[r2SCAN molecular dynamics] initially clean W(110) with 1.2 F atoms added per nm², recoil ejection of F from the surface, outermost F atom with 2 F-W bonds to the surface, recoil along the outward surface normal, 0.85 nm² cell, 0 K (remark: not checked against measurements): estimated residual outward kinetic energy of F after escape, for a recoil energy of 7.454 eV = 2.31 eV
[r2SCAN molecular dynamics] Si(100)(2×1) with OH–Si–Si–H dimers all oriented the same way in the row, after F replaces 3.4 OH/nm², recoil ejection of F from the surface, primary knock-on atom F in the topmost position, 1 F–Si bond to the slab, directed along the normal toward vacuum, 1.18 nm² cell, 0 K (remark: not checked against measurements): estimated residual outward kinetic energy of F after escape, for a recoil energy of 6.816 eV = 0.16 eV, estimated residual outward kinetic energy of F after escape, for a recoil energy of 8.421 eV = 2.06 eV